Calculated properties

At the r2SCAN+rVV10 level, SrIn2As2 (P6_3/mmc, hexagonal) shows a volume of 28.1 Å³/atom.